{"formula": "clean α-Al2O3(0001)", "case": "surface Al atom (bonded to 3 O, and to I of the adsorbate; 0.6 Å above the adsorbate-free surface's top heavy atom; one of 2 alike) beside reacted SiH2I2 (split into SiH (on O), H (on Al) and 2 × I (on Al)), surface concentration Γ = 0.73 nm⁻²", "xc": "PBEsol ΔSCF on r²SCAN+rVV10 geometries", "remark": "its lab check passed, but had no case like this; other products may be lower", "Al 2p3/2 CLS relative to the substrate component [eV]": -0.36}